Calculated properties

low-density non-crystalline InGaZnO4 (mass density 5.24 g/cm³), metal with a share of the trapped electrons at interstitial H (charge -1; with two electrons trapped on metals) | HSE06 ΔSCF on r2SCAN geometries (remark: not checked against measurements; a learned potential made the glass; without the cell's charged background, about 0.2 eV higher per unit of positive charge; some sites may ionize in a larger cell; most sites include a lasting rearrangement of the glass; most sites are probably less stable than at charge +1) | core-level Zn 2p binding-energy shift (relative to its element's mean in the defect-free film, mean over 5 sites where that is Zn): 0.11 eV | core-level Zn 2p binding-energy shift (relative to its element's mean in the defect-free film, lowest of 5 sites where that is Zn): -0.25 eV | core-level Zn 2p binding-energy shift (relative to its element's mean in the defect-free film, highest of 5 sites where that is Zn): 0.63 eV
N3≡Ga• dangling bond near the SiO2/Al0.25Ga0.75N polar-face interfaces, 0.6 Å into the Al0.25Ga0.75N from interface 1, the metal face, (0001), of Al0.25Ga0.75N against SiO2, total charge 0, reaction: among the atoms of Ga• + H2S, a step that breaks Ga-O and S-H and forms Al-S, Ga-O and O-H | r2SCAN meta-GGA (remark: one path at one site in one model; a more direct path may be much lower; not checked against measurements) | forward barrier: 1.08 eV | reverse barrier: 1.23 eV
α-Al2O3 (space group R-3c, rhombohedral), Ta interstitial defect, charge -1, spin 1, about C1 symmetry, nucleus: O with 3 Al at 1.86 to 1.94 Å and 1 Ta at 2.14 Å, 2.14 Å from the atom with the most spin | HSE06 hybrid DFT (remark: this charge is never the stable one; the ground state is unsure) | isotropic ¹⁷O hyperfine coupling a: -2.10 MHz | axial ¹⁷O hyperfine coupling b (A∥ = a + 2b): 3.08 MHz | quadrupole coupling eQVzz/h of ¹⁷O: -1.34 MHz | field-gradient asymmetry η: 0.55 | net spin on the atom (in its Voronoi cell): 0.093 electrons | net s spin on the atom (in its PAW sphere): 0.001 electrons
the reaction Ni(C2H5)Cl* + H* → NiCl* + C2H6* on Al-terminated NiAl(100) | RPBE//rev-vdW-DF2 | activation barrier from the separately adsorbed reactants: 0.88 eV